DFT results

Crystal & Space group & Method & Plasma frequency [eV] & Root mean square (RMS) electron velocity on the Fermi surface [×10⁵ m/s] & Bulk resistivity × electron mean free path [×10⁻¹⁶ Ω m²] & ωp,min [eV] & Largest principal plasma frequency [eV] & Product of resistivity and electron mean free path along the most favourable axis [×10⁻¹⁶ Ω m²] \\
\hline
CuPdS6 & #2 & r2SCAN+rVV10 & 1.48 & 2.62 & 73.2 & 0.84 & 1.88 & 50.5 \\
Y3Pd & Cmcm & DFT-r2SCAN & 1.93 & 2.15 & 31.0 & 1.06 & 2.44 & 20.9 \\